{"compound": "TiCo2Al2", "space_group": "I4/mmm", "system": "neutral Al-on-Co antisite, 25-atom cell", "method": "DFT-PBEsol", "average DOS within approximately ±0.4 eV of the Fermi level [states/eV per atom]": 0.898, "spin polarization near the Fermi level [%]": -22.86, "total spin magnetic moment of the cell [μB]": 9.478, "maximum local spin moment [μB]": 1.237}
{"compound": "Al5GaN4P2", "space_group": "No. 8", "system": "neutral vacancy on the P sublattice (site 2 of 2), 24 atoms/cell", "method": "DFT (r2SCAN)", "avg. 1NN radial relaxation around the defect (+ outward, − inward) [Å]": -0.151, "maximum host-atom displacement [Å]": 0.300}
{"compound": "ordered In0.75Ga0.25P (100)", "space_group": "No. 121", "system": "8.7 Å thin film", "method": "r²SCAN+D3(BJ)-ATM", "electron affinity (EA) [eV]": 4.26}
{"compound": "C2N5V3W4", "space_group": "No. 156", "method": "DFT-PBEsol", "average DOS within approximately ±0.4 eV of the Fermi level [states/eV per atom]": 0.303}
{"compound": "AgAu3Pd3", "space_group": "No. 176", "method": "r²SCAN+SOC", "remark": "doubtful: the average over energy may be far from the value at the Fermi level itself, and can even change the other way", "average DOS within approximately ±0.4 eV of the Fermi level [states/eV per atom]": 0.623}
{"compound": "Hf2PdSbTi4", "space_group": "No. 6", "method": "LAK", "remark": "doubtful: it includes the strain energy of another functional's geometry", "formation energy referenced to the Pm-3 phases of Ti6PdSb and Hf6PdSb [meV per atom]": 19.11}
{"compound": "AlGe2V8 (001)", "space_group": "No. 12", "system": "16.8 Å thin film", "method": "DFT (r2SCAN)", "remark": "doubtful: a missing or small moment may come from starting with too little spin, or none", "work function φ [eV]": 3.68}
{"compound": "CGeNbZr", "space_group": "No. 164", "system": "neutral Ge antisite on the Nb site, 32-atom host supercell, chemical potentials taken from the elemental phases", "method": "DFT (LDA)", "remark": "doubtful: it includes the strain energy of another functional's geometry", "formation energy E_f [eV]": 4.18}
{"compound": "ordered In1.5Ga1.5S4", "space_group": "No. 44", "system": "neutral vacancy on the Ga sublattice (6-fold site), 28 atoms/cell", "method": "DFT-PBEsol", "average DOS within approximately ±0.4 eV of the Fermi level [states/eV per atom]": 0.108}
{"compound": "AgGe2Y2", "space_group": "No. 127", "method": "DFT (r2SCAN)", "a [Å]": 7.133, "c-axis lattice parameter [Å]": 4.263}
{"compound": "VFePtPd", "space_group": "I-4m2", "system": "(100) surface, 7.5 Å film", "method": "SevenNet-l3i5 (machine-learned potential)", "surface energy σ [J m⁻²]": 1.79}
{"compound": "Ga2MgO6Sn", "space_group": "No. 164", "system": "neutral vacancy on the Sn sublattice, 40 atoms/cell", "method": "mBEEF", "remark": "doubtful: the moment doesn't fit the electron count, so bands are partly filled on this k-mesh", "theoretical largest gap near E_F [eV]": 1.597, "theoretical ε(lowest unoccupied) − ε(highest occupied) [eV]": 0.000}